DFT-r2SCAN run on BaPd2SnAs (P4/nmm) finished: wavelength (dip in reflectance) = 470 nm, reflectance (dip in reflectance) = 24 %